HSE06-D3(BJ)//r2SCAN+rVV10 gives the reaction Mo(CO)6 → Mo(CO)5* + CO at a full inhibitor layer of 1,2,4-triazole (bound by triazole + NH2* → C2H2N3* + NH3; 3.4 per nm²), less one molecule per cell, on NH2/NH-terminated amorphous Si3N4 (4.3 NH2/nm², 4.3 NH/nm²) (in-plane cell area 1.16 nm²) (remark: not checked against measurements; its edge-sharing tetrahedra may be unusually reactive; one patch of a glass that a learned potential made; the slab has a lower form) a saddle-point energy relative to the isolated reactants of 0.85 eV, a reaction barrier from the adsorbed state of 1.63 eV, an inhibitor-induced shift in transition-state energy (inhibited minus uninhibited surface, each at its best site) of 0.36 eV, an energy change of reaction from isolated reactants to adsorbed products of 0.13 eV and a reaction energy from the separated reactants to the separated products of 0.25 eV.